Simulation summary

r2SCAN meta-GGA predicts that TaNb3W4 in I4mm has an electronic density of states near the Fermi level (within about 0.4 eV) of 0.671 states/eV per atom and an alloy formation enthalpy from the P4/nmm parent compounds NbW and TaW of -0.018 meV atom⁻¹.
HSE06 hybrid DFT predicts that the (100) surface of Mn4RhCo3 in I4/mmm (4.0 Å film) has a net magnetization of 3.03 μB/atom.
DFT (PBEsol) predicts that the (010) surface plane of Cl1 F2 Ge1 K1 in #11 (8.8 Å thick film) has a surface energy of 0.14 J/m2.
DFT-LDA predicts that a neutral N interstitial in Y2RhGa6 in P-3 (27-atom cell) has an electronic density of states near the Fermi level (within about 0.4 eV) of 0.430 states/eV per atom.